Simulation summary

r²SCAN gives orthorhombic platinum gold iridium oxide (Pt2Au2IrO5) (Pmn2_1, #31) (remark: the magnetic order is undecided) a net magnetic moment of 0.08 μB per atom. r²SCAN predicts that the (114) surface of W2Al4Si (C2/m) has a work function of 4.48 eV. r²SCAN gives the (211) face of cubic vanadium zinc nitride (V3Zn2N) (P4_132, #213) a surface energy of 2.63 J/m². r²SCAN predicts that the monoclinic Y4SbO4I(310) surface (C2/m, #12) has a surface energy of 0.71 J/m². r²SCAN gives orthorhombic magnesium tantalum nitride (MgTaN2) (Pmma, #51) (spin polarization neglected) a volume of 10.3 Å³ per atom. r²SCAN+U+rVV10 gives monoclinic AgMnSbO4F2 (P2_1/c, #14) a formation energy of -1.72 eV per atom. r²SCAN predicts that monoclinic cadmium scandium oxide (Cd2Sc2O5) (C2/m, #12) has a calculated band gap of 2.43 eV. r²SCAN predicts that Sm4EuNi3C (Cmcm) (remark: 4f moments left out) has a largest atomic moment of 7.35 μB, a magnetisation of 0.00 T, a size of the spin polarisation at Fermi level of 0.00 % and a lead of parallel spins over the best other order of -17 meV per magnetic atom. r²SCAN gives rhombohedral molybdenum technetium carbide (MoTcC2) (R-3m, #166) a formation energy of 0.15 eV per atom. r²SCAN+rVV10 predicts that monoclinic aluminum tungsten telluride (Al2WTe4) (P2_1/m, #11) (spin polarization neglected) has a formation energy of -0.34 eV per atom. r²SCAN+rVV10 predicts that Co3TiS5 (P-6m2) has a density of 4.14 g/cm³, an energy above competing phases of 194 meV/atom, a cohesive energy of 4.59 eV/atom and a states at Fermi level of 0.41 per eV per atom. r²SCAN gives cubic scandium niobium oxide (Sc3NbO) (Pm-3m, #221) a volume of 17.4 Å³ per atom. diffusion Monte Carlo on cohesion (with LDA's fixed nodes) predicts that orthorhombic ZrSiTe4 (Cmc2_1, #36) has a cohesive energy by diffusion Monte Carlo of 3.97 eV per atom. r²SCAN gives hexagonal RbKBa5MgFe4W2O19 (P6_3mc, #186) a largest atomic moment of 3.74 μB and a lead of parallel spins over the best other order of -402 meV per magnetic atom. DFT (HSE06) gives triclinic Ag2MnCO2F6 (P-1, #2) (start: HSE06) a band gap of the HSE06 run from which G0W0 starts of 3.59 eV. r²SCAN+U gives monoclinic yttrium copper manganese oxide (YCuMnO4) (P2/m, #10) a net magnetic moment of 0.00 μB per atom. r²SCAN gives Sc3InN4 (P4/nmm) a density of 5.43 g/cm³, an energy above competing phases of 50 meV/atom and a cohesive energy of 5.81 eV/atom. r²SCAN gives monoclinic Li23(O2)24 (C2/m, #12) a density of 2.34 g/cm³, an energy above competing phases of 60 meV/atom and a cohesive energy of 3.35 eV/atom. r²SCAN+rVV10 gives PdAl2O4 (P21/c) a formation energy of -2.52 eV per atom. HSE06 gives K3VO4 (I-42m) a calculated least direct gap of 5.52 eV. r²SCAN+rVV10 gives AlBSF4 (P21/c) a formation energy of -2.87 eV per atom. r²SCAN predicts that tetragonal calcium lanthanum oxide (Ca2La2O5) (I4/mmm, #139) has a calculated least direct gap of 2.35 eV. optB86b-vdW gives monoclinic SbI3F6 (C2, #5) a binding energy of chains of 92 meV/Å and a free chain's energy above the lowest solid of 157 meV/Å. r²SCAN gives tetragonal zirconium tantalum technetium carbide (Zr2TaTc4C3) (I4/mmm, #139) a formation energy of -0.49 eV per atom.